DFT results

When an isolated sheet of PtSSe is calculated with HSE03, the theoretical E$_{g}$ (direct) is 2.250 eV.
When monoclinic Cu$_{2}$InO$_{4}$Sc (#12) (+2% [001] uniaxial strain) is calculated with DFT-PBEsol, the a-axis lattice constant is 11.54 Å, the b lattice parameter is 3.242 Å, the c-axis length is 5.783 Å, the D$_{calc}$ is 5.465 g cm⁻³, the ⟨d$_{NN}$⟩ is 1.900 Å and the minimum distance from Cu to its nearest neighbors is 1.816 Å.